DFT results

ScPdSb (P63mc) by r²SCAN => cell volume per atom 20.4 Å³ per atom